| Formula | Symmetry | Functional | Remark | S$_F$, summed over both spins [Å⁻²] | Average carrier speed at the Fermi level [×10⁵ m/s] | N(E$_F$) [states/(eV atom)] |
|---|---|---|---|---|---|---|
| AlB2-type VB2 | P6/mmm | LAK | not checked against measurements | 42.6 | 5.73 | 0.401 |
| 211 MAX phase Nb$_2$AlC | - | r²SCAN + spin-orbit coupling | not checked against measurements | 22.9 | 6.07 | 0.398 |